{"compound": "cubic BaAg4La", "space_group": "F-43m", "method": "AM05", "density of states within about 0.2 eV of the Fermi level [states/eV per atom]": 0.936}
{"compound": "Sn2TiSe4Te2", "space_group": "C2/m", "method": "HSE06+D3(BJ)", "density of states within about 0.2 eV of the Fermi level [states/eV per atom]": 0.248}
{"compound": "orthorhombic LaYCo", "space_group": "Immm", "system": "+0.8% uniaxial strain along [100]", "method": "r2SCAN+rVV10", "density of states within about 0.2 eV of the Fermi level [states/eV per atom]": 0.832, "energy relative to the unstrained cell [meV/atom]": 0.411, "uniaxial stress, positive in tension [GPa]": 0.591}
{"compound": "trigonal TiSnS2Te2", "space_group": "P3m1", "method": "r2SCAN+D3(BJ)+SOC", "density of states within about 0.2 eV of the Fermi level [states/eV per atom]": 0.284}
{"compound": "hexagonal CoPd5", "space_group": "P-62m", "method": "DFT-HSE06", "density of states within about 0.2 eV of the Fermi level [states/eV per atom]": 0.528, "spin polarisation near the Fermi level [%]": -57.70, "largest spin moment on one atom [μB]": 2.590}
{"compound": "AuInSe4", "space_group": "C2/m", "method": "DFT-HSE06", "remark": "doubtful: it relaxed to a cell whose proportions differ from the given one's by over 8%", "density of states within about 0.2 eV of the Fermi level [states/eV per atom]": 0.131, "shear modulus (Hill average) [GPa]": 14.33, "Young's modulus (Hill average) [GPa]": 36.98, "Poisson's ratio (Hill average)": 0.290, "longitudinal speed of sound in a polycrystal [km/s]": 2.647, "transverse speed of sound in a polycrystal [km/s]": 1.439}
{"compound": "PtAgCu6", "space_group": "P4/mmm", "method": "DFT-PBEsol", "density of states within about 0.2 eV of the Fermi level [states/eV per atom]": 0.274, "shear modulus (Hill average) [GPa]": 63.66, "Young's modulus (Hill average) [GPa]": 170.1, "elastic constant C11 [GPa]": 221.2, "elastic constant C12 [GPa]": 146.6, "elastic constant C13 [GPa]": 150.7}
{"compound": "Ti2ZnN MAX phase", "system": "+1.2% uniaxial strain along [1-100]", "method": "DFT-HSE06", "density of states within about 0.2 eV of the Fermi level [states/eV per atom]": 0.328, "energy relative to the unstrained cell [meV/atom]": 1.819, "uniaxial stress, positive in tension [GPa]": 3.709}
{"compound": "trigonal SbB3P2As2", "space_group": "P3m1", "method": "DFT-PBEsol", "density of states within about 0.2 eV of the Fermi level [states/eV per atom]": 0.127, "shear modulus (Hill average) [GPa]": 45.49, "Young's modulus (Hill average) [GPa]": 117.5, "elastic constant C11 [GPa]": 269.7, "elastic constant C12 [GPa]": 63.36, "elastic constant C13 [GPa]": 9.25}
{"compound": "orthorhombic Ag2NaLiZn2Se4", "space_group": "C222", "system": "on the lattice of K2NaLiZn2Se4", "method": "DFT-PBEsol", "density of states within about 0.2 eV of the Fermi level [states/eV per atom]": 0.056}
{"compound": "cubic LuAg2Al", "space_group": "Fm-3m", "method": "BEEF-vdW", "density of states within about 0.2 eV of the Fermi level [states/eV per atom]": 0.376, "mean Fermi velocity [10⁵ m/s]": 6.998, "Drude plasma energy (mean over directions) [eV]": 5.080, "resistivity times mean free path, ρλ (mean over directions) [10⁻¹⁶ Ω m²]": 14.24}
{"compound": "rhombohedral Ir2CuAl4", "space_group": "R-3m", "system": "+2.25% shear strain between [1-100] and [11-20]", "method": "DFT-PBEsol", "density of states within about 0.2 eV of the Fermi level [states/eV per atom]": 0.258, "energy relative to the unstrained cell [meV/atom]": 1.771, "shear stress [GPa]": 1.747}
{"compound": "hexagonal La2Cu2GeGa", "space_group": "P-6m2", "method": "vdW-DF", "density of states within about 0.2 eV of the Fermi level [states/eV per atom]": 0.802}
{"compound": "Ge3C", "space_group": "R3m", "system": "-1.5% uniaxial strain along [11-20]", "method": "GFN1-xTB (tight binding)", "density of states within about 0.2 eV of the Fermi level [states/eV per atom]": 0.128, "energy relative to the unstrained cell [meV/atom]": 0.588, "uniaxial stress, positive in tension [GPa]": -0.642}
{"compound": "tetragonal Mn2PtGe", "space_group": "P4/mmm", "method": "DFT-PBEsol", "density of states within about 0.2 eV of the Fermi level [states/eV per atom]": 0.725, "mean Fermi velocity [10⁵ m/s]": 2.718, "spin polarisation near the Fermi level [%]": -4.46, "largest spin moment on one atom [μB]": 2.498}
{"compound": "tetragonal YPt2Li", "space_group": "I4/mmm", "method": "r2SCAN+SOC", "density of states within about 0.2 eV of the Fermi level [states/eV per atom]": 0.360, "mean Fermi velocity [10⁵ m/s]": 6.221}
{"compound": "LaAgSb", "space_group": "P63/mmc", "method": "AM05", "density of states within about 0.2 eV of the Fermi level [states/eV per atom]": 0.661}
{"compound": "HfTaSe2Te2", "space_group": "P2/m", "method": "HSE06+D3(BJ)", "density of states within about 0.2 eV of the Fermi level [states/eV per atom]": 0.339}
{"compound": "hexagonal Mg2Al", "space_group": "P63/mmc", "method": "TM", "density of states within about 0.2 eV of the Fermi level [states/eV per atom]": 0.421}
{"compound": "tetragonal Cu5AuIn2", "space_group": "I4/mmm", "system": "on the lattice of Pd5AuIn2", "method": "WC", "density of states within about 0.2 eV of the Fermi level [states/eV per atom]": 0.316}
{"compound": "C15 LaRh2", "space_group": "Fd-3m", "method": "rVV10", "density of states within about 0.2 eV of the Fermi level [states/eV per atom]": 0.581}
{"compound": "MnP-type NiSi", "space_group": "Pnma", "system": "-1% uniaxial strain along [001]", "method": "DFT-r2SCAN", "density of states within about 0.2 eV of the Fermi level [states/eV per atom]": 0.245, "energy relative to the unstrained cell [meV/atom]": 0.454, "uniaxial stress, positive in tension [GPa]": -1.476}
{"compound": "Al2BiSbTe4", "space_group": "P2/m", "system": "at 1 GPa", "method": "DFT-HSE06", "density of states within about 0.2 eV of the Fermi level [states/eV per atom]": 0.367}
{"compound": "hexagonal Ba2CuZnGe2", "space_group": "P-6m2", "method": "DFT (LDA)", "density of states within about 0.2 eV of the Fermi level [states/eV per atom]": 0.516}